Computed values

According to r²SCAN, Hf at the Zr position (HfZr) (next to 1 B and 5 N) in Zr5BN4 [I4/m, #87] (1/15 substitution) has a density of states within about 0.4 eV of the Fermi level of 0.265 states/eV per atom.
At the GGA-PBEsol level, a neutral Si vacancy defect (VSi) in Co5Si3 [P6_3/mcm, #193] (32-atom supercell) shows a density of states within about 0.4 eV of the Fermi level of 0.966 states/eV per atom, a spin polarisation near the Fermi level of -48.92 %, a net spin moment of the cell of 14.1 μB and a largest spin moment on one atom of 1.171 μB.
At the r2SCAN+SOC level, D024 TiPd3 shows a density of states within about 0.4 eV of the Fermi level of 0.441 states/eV per atom.
At the LDA level, a neutral Zn interstitial in Ba3Mg2Zn [P4/mmm] (24-atom cell) shows a density of states within about 0.4 eV of the Fermi level of 0.817 states/eV per atom.
According to r²SCAN, As substituting for Pt in A15 Mo3Pt [Pm-3n] (25% As) has a density of states within about 0.4 eV of the Fermi level of 0.764 states/eV per atom.
At the GGA-PBEsol level, a neutral Ti vacancy (next to 4 C and 2 N) in Hf3Ti2C2N3 [Imm2] (50-atom cell) shows a density of states within about 0.4 eV of the Fermi level of 0.255 states/eV per atom.
At the r²SCAN level, PtCuAl6 [Pmmm, #47] shows a density of states within about 0.4 eV of the Fermi level of 0.336 states/eV per atom.
According to HSE, CaMg5Cu2 [Immm, #71] has a density of states within about 0.4 eV of the Fermi level of 0.407 states/eV per atom.
At the HSEsol level, neutral Bi on the Ca site (BiCa) in CaPd3Bi [Imma, #74] (30-atom supercell) shows a density of states within about 0.4 eV of the Fermi level of 0.315 states/eV per atom.
According to LDA, Y8PtSe3S4 [R-3m, #166] has a density of states within about 0.4 eV of the Fermi level of 0.476 states/eV per atom.
At the GGA-PBEsol level, Ca3Cu7MgZn [R-3m, #166] shows a density of states within about 0.4 eV of the Fermi level of 0.488 states/eV per atom.
At the r²SCAN level, a neutral Ag interstitial (Ag_i) in Rb2PdAgF6 [I4/mmm, #139] (30-atom supercell) shows a density of states within about 0.4 eV of the Fermi level of 0.201 states/eV per atom.
According to MN12-SX, Pt6Pd2Cu [P-6m2, #187] has a density of states within about 0.4 eV of the Fermi level of 0.695 states/eV per atom.
At the r2SCAN+SOC level, HfTa5W6 [C2/m, #12] shows a density of states within about 0.4 eV of the Fermi level of 0.876 states/eV per atom.
At the HSE level, a neutral Sn vacancy defect (VSn) in Sr3Ir4Sn4 [I-42m, #121] (33-atom supercell) shows a density of states within about 0.4 eV of the Fermi level of 0.429 states/eV per atom.
According to GGA-PBEsol, Zn substituting for Pd in MgPtPd2 [P4/mmm] (1 in 16) has a density of states within about 0.4 eV of the Fermi level of 0.760 states/eV per atom.
According to MS-PBEl, LaAu4Ag2 [I4/mmm, #139] has a density of states within about 0.4 eV of the Fermi level of 0.469 states/eV per atom.
According to GGA-PBEsol, Nb14PtSn [Cmmm, #65] has a density of states within about 0.4 eV of the Fermi level of 1.002 states/eV per atom, a shear modulus (Hill average) of 52.49 GPa, a Young's modulus (Hill average) of 144.1 GPa and a Poisson's ratio (Hill average) of 0.372.
At the HSE12s level, Fe8Pt6CoPd [P-1, #2] (remark: doubtful: the cells may differ in a second way, such as a distortion that only some of them made, so their differences needn't come from the stated change) shows a density of states within about 0.4 eV of the Fermi level of 0.268 states/eV per atom and a spin polarisation near the Fermi level of -35.74 %.
According to BEEF-vdW, Al4Ti3C6 [R-3m, #166] has a density of states within about 0.4 eV of the Fermi level of 0.172 states/eV per atom.
According to HSE, Zn at the Al position (ZnAl) in Hf3AlN2 [P6_3/mmc, #194] (1/8 substitution) has a density of states within about 0.4 eV of the Fermi level of 0.313 states/eV per atom.
According to r²SCAN, Si at the Bi position (SiBi) in Cu2BiO4 [C2/c, #15] (1/4 substitution) has a density of states within about 0.4 eV of the Fermi level of 0.230 states/eV per atom, a spin polarisation near the Fermi level of -39.48 %, a net spin moment of the cell of 3 μB and a largest spin moment on one atom of 0.593 μB.
According to HSE, Zr2InN [P63/mmc] has a density of states within about 0.4 eV of the Fermi level of 0.321 states/eV per atom.
According to GGA-PBEsol, a neutral In interstitial (In_i) in Ag6InSb [P4/mmm, #123] (32-atom supercell) has a density of states within about 0.4 eV of the Fermi level of 0.275 states/eV per atom.
According to rVV10, Nb at the Mo position (NbMo) (site 1 of 2) in TaWMo2Se8 [Cm, #8] (1/4 substitution) has a density of states within about 0.4 eV of the Fermi level of 0.508 states/eV per atom.
According to AM05, Ir substituting for Nb in L12 NbRu3 [Pm-3m] (1 in 8) has a density of states within about 0.4 eV of the Fermi level of 1.069 states/eV per atom.
At the GGA-PBEsol level, WMoP2Sb2 [Cm, #8] shows a density of states within about 0.4 eV of the Fermi level of 0.282 states/eV per atom, a shear modulus (Hill average) of 103.4 GPa, a Young's modulus (Hill average) of 255.5 GPa and a Poisson's ratio (Hill average) of 0.235.
At the rev-vdW-DF2 level, Pt5S3Se5Te2 [P3m1, #156] shows a density of states within about 0.4 eV of the Fermi level of 0.257 states/eV per atom.
According to AM05, neutral Fe on the Pt site (FePt) in Mn2FePt2Ni7 [Cmmm, #65] (24-atom supercell) has a density of states within about 0.4 eV of the Fermi level of 0.987 states/eV per atom, a spin polarisation near the Fermi level of -10.77 %, a net spin moment of the cell of 31.05 μB and a largest spin moment on one atom of 3.440 μB.
At the r2SCAN+D3(BJ)-ATM level, ZrTi2VN4 [R-3m] shows a density of states within about 0.4 eV of the Fermi level of 0.490 states/eV per atom.
At the LDA level, TiCu2(010) surface [Cmcm, #63] (4.5 Å thick layer) shows a density of states within about 0.4 eV of the Fermi level of 0.818 states/eV per atom.
At the r²SCAN level, Sb at the Al position (SbAl) in MnAl [P4/mmm, #123] (1/16 substitution) shows a density of states within about 0.4 eV of the Fermi level of 0.496 states/eV per atom, a spin polarisation near the Fermi level of -38.44 % and a largest spin moment on one atom of 2.637 μB.